DFT results

α-Zr, (11-20)-oriented surface, slab thickness = 4.8 Å by DFT-r2SCAN => work function φ 3.20 eV [observed: Zr (P63/mmc): work function = 3.9 eV (thermionic emission)]
CoNiSi4 (P4/mmm), (101) surface, 6.2 Å film by DFT-PBEsol => work function φ 5.06 eV
Heusler VMn₂Al, (1 1 0)-oriented surface, slab thickness = 4.1 Å by DFT-PBE (remark: doubtful) => work function φ 4.52 eV
SrAg₂, film, in (110) orientation,, thickness of about 8 Å, with substitution of the outermost Ag by Zn by DFT-r2SCAN => work function φ 3.16 eV
WGeSi (Cm, no. 8), (0 1 0)-oriented surface, slab thickness = 4.6 Å by DFT-PBEsol => work function φ 4.67 eV
Ta₂NbCN₂ (Amm2, no. 38), (0 1 0)-oriented surface, slab thickness = 9.2 Å by DFT-PBE => work function φ 4.51 eV
AgCuPdSn (Pmn2₁, no. 31), (1 0 0)-oriented surface, slab thickness = 9.0 Å by DFT-PBE => work function φ 4.52 eV
NbWTe₃Se, atomically thin sheet by DFT-PBEsol => work function φ 5.01 eV
CuPt-ordered InGaSb2 (R3m), (11-20) surface, 6.6 Å film by DFT (LDA) => work function φ 4.83 eV
MnFeSeTe (Pmm2, no. 25), atomically thin sheet, 2 monolayers by PBE+D3(BJ) (remark: doubtful) => work function φ 4.24 eV
HfAl, film, in (11-20) orientation,, film thickness ~8 Å by DFT-PBE => work function φ 3.20 eV
ZrSnS4, Ga substituting for Sn in a sheet, 25% Ga by MS2 => work function φ 6.97 eV